According to r2SCANh, BeSO4 [I-4] has an electronic permittivity of 2.30, a lowest optical vibration at Γ of 184 cm⁻¹ and a highest vibration at Γ, with the longitudinal shift of 1293 cm⁻¹.